Computed values

orthorhombic Si$_{3}$P$_{2}$ (Imma, no. 74) by DFT-r2SCAN => calculated bandgap energy 1.1 eV
orthorhombic GeAsSe (Pnna, no. 52) by r²SCAN+rVV10 => calculated bandgap energy 1.8 eV
orthorhombic KSCN (Pmn2$_{1}$, no. 31) by DFT-HSE06 => calculated bandgap energy 5.4 eV
tetragonal KSrTaO$_{4}$ (I4mm, no. 107) by DD-r²SCANH with spin-orbit coupling => calculated bandgap energy 4.7 eV